Computed values

monoclinic BaMgPO4F (space group C2/c) was studied in HSE06, where its min. optical phonon freq. at Γ (imag. as negative) equals -28.21 1/cm.
Y3Sc2InN6 (space group C2/m) was studied in MACE-MPA-0 (machine-learned potential), where its min. optical phonon freq. at Γ (imag. as negative) equals 80.43 1/cm.
In experiments on SiC (4H, P63mc), the thermal conductivity is 4.8 W/(cm K) (single crystal, 5e+15 carriers per cm³, in the basal plane, 298 K, n-type, steady-state temperature difference). In experiments on unstrained SiC (4H, P63mc), the thermal conductivity is 5 W/(cm K) and the thermal conductivity is 345 W/(m K) (single crystal, along c, 300 K, semi-insulating). Within PBEsol, 4H-SiC (space group P6_3mc) (under biaxial strain of +1% in the (10-10) plane) is found to have a min. optical phonon freq. at Γ (imag. as negative) of 186.9 1/cm, a lattice thermal conductivity (κxx + κyy + κzz)/3 at room temperature of 357.7 W/mK, a lattice contribution to the thermal conductivity normal to the c axis at room temperature of 383.9 W/mK, a c-axis component of the lattice thermal conductivity tensor at room temperature of 305.4 W/mK and an average κL at room temperature (isotopically pure) of 400.1 W/mK.
Within MACE-MPA-0 (machine-learned potential), tetragonal WCo2Cu (space group I4/mmm) is found to have a min. optical phonon freq. at Γ (imag. as negative) of 147.2 1/cm.